Computed values

r²SCAN gives AuCu2Sn (Amm2) a unit-cell edge length a of 4.270 Å, a unit cell dimension b of 5.919 Å and a c of 10.15 Å. r²SCAN gives HfFe6Ga6 (Immm) a unit-cell edge length a of 4.982 Å, a unit cell dimension b of 8.438 Å and a c of 8.556 Å. r²SCAN predicts that BaPdAlSi2 (I-4m2) has a unit-cell edge length a of 4.333 Å, a c of 10.72 Å, a ρ of 5.394 g/cm³, a mean nearest-neighbour distance of 2.719 Å and a shortest interatomic contact of 2.566 Å. r2SCAN+D3(BJ) predicts that Sb substituting for Mo (site 2 of 2) in WTiMo2S8 (Pmm2) (1 in 4) has a unit-cell edge length a of 3.289 Å, a unit cell dimension b of 12.21 Å, a c of 5.610 Å, a mean distance between the dopant and its 6 nearest neighbours of 2.538 Å and a volumetric strain based on volume per atom of 3.881 %. r²SCAN predicts that Zr6B2CS3 (C2/m) has a unit-cell edge length a of 15.84 Å, a unit cell dimension b of 3.504 Å, a c of 7.307 Å, a ρ of 5.788 g/cm³, a mean nearest-neighbour distance of 2.451 Å and an angle between the a and c axes of the conventional cell of 106.7 deg. r²SCAN predicts that Ca-site Sr (SrCa) in Ca2Pd3Zn (R-3m) (1 of 8 replaced) has a unit-cell edge length a of 5.622 Å, a c of 12.39 Å, a mean distance between the dopant and its 16 nearest neighbours of 3.255 Å and a volumetric strain based on volume per atom of 1.123 %. r²SCAN gives Ta3C2 (R-3c) a unit-cell edge length a of 5.456 Å, a c of 14.94 Å, a ρ of 14.67 g/cm³, a mean nearest-neighbour distance of 2.164 Å and a shortest interatomic contact of 2.164 Å. r²SCAN predicts that YIn3N4 (Pm-3m) has a unit-cell edge length a of 4.732 Å.